Computed values

compound  space group  functional  bandgap E_g (QSGW + vertex) [eV]  E_g^dir (QSGW + vertex) [eV]
wurtsalt ZnZrN2  -  QSGW with the vertex  3.46  4.16
MgScO(BO3)  #62  QSGW with the vertex  8.74  8.74